DFT results

formula, system, theory, remark, result
amorphous In-Ga-Zn-O (In:Ga:Zn = 1:4:1), "Ga atom (bonded to 4 O at 1.82 to 1.89 Å), melt-quench model no. 8, without defects", r²SCAN, such values missed their lab check; a learned potential made the glass, ⁷¹Ga quadrupolar coupling constant C_Q 20.3 MHz; EFG tensor asymmetry 0.28
amorphous In-Ga-O with In:Ga = 1:5, "Ga atom (bonded to 5 O; to 4 O without the defect; 2.75 Å from the defect) at interstitial H (charge -1; as a hydroxyl; nearest metals Ga at 2.6 Å, Ga at 2.7 Å, Ga at 2.8 Å, Ga at 2.9 Å and Ga at 3.0 Å)", r²SCAN, "such values missed their lab check; a learned potential made the glass; metals trap two of the electrons, and in HSE06 such forms are almost never as stable as charge +1; includes a lasting rearrangement of the glass", ⁷¹Ga quadrupolar coupling constant C_Q -21.4 MHz; EFG tensor asymmetry 0.70
Ga2O3 (amorphous), "Ga atom (bonded to 5 O at 1.81 to 2.14 Å), melt-quench model no. 8, without defects", r²SCAN, such values missed their lab check; a learned potential made the glass, ⁷¹Ga quadrupolar coupling constant C_Q 21.7 MHz; EFG tensor asymmetry 0.80
amorphous In-Ga-Zn oxide (In:Ga:Zn = 1:1:2), "Ga atom (bonded to 4 O at 1.80 to 1.89 Å) (the 2nd highest in coupling of 3 such), defect-free, quenched sample 8", r²SCAN, such values missed their lab check; a learned potential made the glass, ⁷¹Ga quadrupolar coupling constant C_Q -9.0 MHz; EFG tensor asymmetry 0.79
amorphous In-Ga oxide (In:Ga = 1:2), "Ga atom (bonded to 4 O; 3.13 Å from the defect) at an O vacancy holding one H (charge +1; as H on metal; the missing O was bonded to 3 Ga; nearest metals Ga at 1.6 Å, Ga at 2.8 Å, Ga at 2.9 Å, In at 3.1 Å and Ga at 3.5 Å)", HSE06 on r2SCAN geometries, "such values missed their lab check; a learned potential made the glass; the sign means little, as η is near 1", ⁷¹Ga quadrupolar coupling constant C_Q -18.0 MHz
amorphous Ga-Zn-O with Ga:Zn = 1:1, "Ga atom (bonded to 4 O; 3.74 Å from the defect) at interstitial H (charge +1; as a hydroxyl; nearest metals Zn at 2.3 Å, Ga at 2.6 Å, Ga at 2.6 Å, Zn at 2.6 Å and Zn at 2.7 Å)", LAK on r2SCAN geometries, such values missed their lab check; a learned potential made the glass, ⁷¹Ga quadrupolar coupling constant C_Q 14.7 MHz
amorphous Ga-Zn oxide (Ga:Zn = 5:1), "Ga atom (bonded to 4 O; 3.69 Å from the defect) at interstitial H (charge +1; as a hydroxyl; nearest metals Ga at 2.3 Å, Ga at 2.3 Å, Ga at 2.5 Å, Ga at 3.3 Å and Ga at 3.3 Å)", LAK on r2SCAN geometries, such values missed their lab check; a learned potential made the glass, ⁷¹Ga quadrupolar coupling constant C_Q 15.2 MHz
amorphous Ga-Zn-O with Ga:Zn = 2:1, "Ga atom (bonded to 5 O; 4.00 Å from the defect) at interstitial H (charge -1; as a hydroxyl; nearest metals Zn at 2.3 Å, Ga at 2.4 Å, Ga at 2.5 Å, Zn at 2.6 Å and Ga at 3.3 Å)", LAK on r2SCAN geometries, such values missed their lab check; a learned potential made the glass; it may ionize in a larger cell; metals trap two of the electrons, ⁷¹Ga quadrupolar coupling constant C_Q 9.9 MHz